formula	symmetry	system	theory	remark	result	experiment
rhombohedral CrIr<sub>3</sub>Si<sub>4</sub>	R3, #146	-	DFT-r2SCAN	-	magnetization M 0.12 μB per atom	-
rhombohedral CdZn<sub>4</sub>Se<sub>3</sub>Te<sub>2</sub>	R3m, #160	-	DFT-PBEsol	-	lowest Γ-point phonon frequency excluding acoustic modes (imaginary reported as negative) 25.54 cm-1	-
Li4Cl3Br	C2/m	-	PET-OMat-S (machine-learned potential)	-	shear modulus (VRH average) 18.44 GPa; VRH-averaged elastic modulus E 45.59 GPa; Hill-averaged Poisson ratio 0.236; polycrystalline longitudinal elastic wave velocity v<sub>l</sub> 4.652 km/s; polycrystalline transverse sound velocity 2.734 km/s; θ<sub>D</sub> from the mean sound velocity 344.2 K	-
tetragonal Hg<sub>3</sub>SeTe<sub>2</sub>(100) surface	I-4m2, #119	6.8 Å thick	DFT-PBEsol	-	electron affinity χ 4.40 eV	-
portlandite CaH<sub>2</sub>O<sub>2</sub>	-	freestanding sheet, thickness 1 layer	optB86b-vdW	doubtful: it includes the strain energy of another functional's geometry	formation energy -1.95 eV per atom	-
stishovite (SiO2)	P42/mnm	(110) surface, 14.8 Å film	PBE+D3	-	electron affinity χ 3.85 eV	SiO2 (phase not stated): electron affinity = 0.9 eV
monoclinic In<sub>2</sub>AlGaO<sub>6</sub>	Cm, #8	-	HSE06@PBE	-	calculated largest eigenvalue gap in the neighborhood of the Fermi level 3.732 eV; calculated energy separation between the highest filled and lowest empty states 3.732 eV	-
tetragonal NaLiI<sub>6</sub>O<sub>16</sub>	P-4, #81	-	vdW-DF	doubtful	directionally averaged hole effective mass (harmonic mean) 5.927 m_0	-
orthorhombic In<sub>4</sub>AlGaAs<sub>6</sub>	C222, #21	-	PET-MAD-S 1.6 (machine-learned potential)	-	formation energy -0.41 eV per atom	-
rhombohedral In<sub>2</sub>PSb	R3m, #160	-	PW91	-	shear modulus (VRH average) 22.63 GPa; VRH-averaged elastic modulus E 58.17 GPa; single-crystal elastic constant C11 77.84 GPa; single-crystal elastic constant C12 29.95 GPa; single-crystal elastic constant C13 25.75 GPa; single-crystal elastic constant C33 88.19 GPa	-
tetragonal Hf<sub>2</sub>TiZrO<sub>8</sub>	P-42m, #111	-	DFT-PBEsol	-	max. Γ phonon freq. (computed cell) 730.2 cm-1	-
monoclinic MoSeTe	P2<sub>1</sub>/m, #11	freestanding sheet, thickness of 2 layers	DFT (LDA)	-	average DOS within approximately ±0.2 eV of the Fermi level 0.310 states/eV per atom	-
tetragonal SnSi<sub>2</sub>(100) surface	I4<sub>1</sub>/amd, #141	4.1 Å thick hydrogen-passivated film	WC	-	E<sub>vac</sub> − E<sub>VBM</sub> 4.71 eV	-
trigonal NiCdSn<sub>2</sub>(10-10) surface	P-3m1, #164	14.6 Å thick	vdW-DF2	-	average DOS within approximately ±0.2 eV of the Fermi level 0.545 states/eV per atom	-
cubic Cu(111) surface	Fm-3m, #225	8.4 Å thick	MEAM (force field)	-	surface formation energy 1.17 J m⁻²	Cu (Fm-3m): mean surface energy = 1.7 J/m² (approximate, solid-vapour)
CrB	-	(001) slab, approx. thickness 7 Å, V instead of the outermost Cr	DFT (LDA)	-	WF 4.57 eV	-